Simulation summary

rutile (001) TiO2/ZrO2 SL, 1 and 3 cation planes in turn, stress-free, space group Cmmm, the ideal rutile cell's axes a ≤ b by PBEsol on r2SCAN+rVV10 geometries (remark: not checked against measurements) → site-averaged aa component of the Zr Born effective charge tensor 5.72 e, ⟨Z*_bb⟩ of Zr 5.72 e, mean cc component of the Born effective charge tensor of Zr 6.72 e, site-averaged aa component of the Ti Born effective charge tensor 6.01 e, ⟨Z*_bb⟩ of Ti 6.01 e, mean cc component of the Born effective charge tensor of Ti 6.76 e
8-formula-unit BaZrO3 perovskite supercell with 1 Ca substituted for Ba, stress-free, space group Pm, pseudocubic axes a ≤ b ≤ c by PBEsol on r2SCAN+rVV10 geometries (remark: not checked against measurements) → site-averaged aa component of the Zr Born effective charge tensor 6.05 e, ⟨Z*_bb⟩ of Zr 6.01 e, mean cc component of the Born effective charge tensor of Zr 6.09 e, site-averaged aa component of the O Born effective charge tensor -2.91 e, ⟨Z*_bb⟩ of O -2.89 e, mean cc component of the Born effective charge tensor of O -2.95 e
8-formula-unit SrZrO3 perovskite supercell with 4 Ca substituted for Sr, single SQS, zero stress, space group Pm, pseudocubic axes a ≤ b ≤ c by PBEsol on r2SCAN+rVV10 geometries (remark: not checked against measurements) → site-averaged aa component of the Zr Born effective charge tensor 5.84 e, ⟨Z*_bb⟩ of Zr 5.84 e, mean cc component of the Born effective charge tensor of Zr 5.93 e, site-averaged aa component of the O Born effective charge tensor -2.75 e, ⟨Z*_bb⟩ of O -2.77 e, mean cc component of the Born effective charge tensor of O -2.81 e
rutile (100) TiO2/ZrO2 SL, 1 and 1 cation planes in turn, stress-free, space group Cmc21, the ideal rutile cell's axes by PBEsol on r2SCAN+rVV10 geometries (remark: not checked against measurements) → site-averaged aa component of the Zr Born effective charge tensor 6.06 e, ⟨Z*_bb⟩ of Zr 6.06 e, mean cc component of the Born effective charge tensor of Zr 6.44 e, site-averaged aa component of the Ti Born effective charge tensor 5.44 e, ⟨Z*_bb⟩ of Ti 5.44 e, mean cc component of the Born effective charge tensor of Ti 5.85 e
8-formula-unit SrTiO3 perovskite supercell with 4 Zr substituted for Ti, unstressed Cc phase, one quasi-random configuration, a ≤ b ≤ c in the pseudocubic frame by PBEsol on r2SCAN+rVV10 geometries (remark: not checked against measurements) → site-averaged aa component of the Zr Born effective charge tensor 6.25 e, ⟨Z*_bb⟩ of Zr 6.21 e, mean cc component of the Born effective charge tensor of Zr 6.21 e, site-averaged aa component of the O Born effective charge tensor -2.92 e, ⟨Z*_bb⟩ of O -2.90 e, mean cc component of the Born effective charge tensor of O -2.90 e
periodic (111) heterostructure of alternating SrTiO3 and SrZrO3 perovskite layers, alternating 1 and 3 cation layers, zero stress, space group P21/c, pseudocubic axes with a ≤ b ≤ c by PBEsol on r2SCAN+rVV10 geometries (remark: not checked against measurements) → site-averaged aa component of the Zr Born effective charge tensor 6.18 e, ⟨Z*_bb⟩ of Zr 6.16 e, mean cc component of the Born effective charge tensor of Zr 6.16 e, site-averaged aa component of the O Born effective charge tensor -2.91 e, ⟨Z*_bb⟩ of O -2.91 e, mean cc component of the Born effective charge tensor of O -2.91 e
8-formula-unit SrZrO3 perovskite supercell with 2 Ba substituted for Sr, single SQS realization in space group P21/m, no external stress, a ≤ b ≤ c in the pseudocubic frame by PBEsol on r2SCAN+rVV10 geometries (remark: not checked against measurements) → site-averaged aa component of the Zr Born effective charge tensor 5.98 e, ⟨Z*_bb⟩ of Zr 5.95 e, mean cc component of the Born effective charge tensor of Zr 6.01 e, site-averaged aa component of the O Born effective charge tensor -2.83 e, ⟨Z*_bb⟩ of O -2.83 e, mean cc component of the Born effective charge tensor of O -2.87 e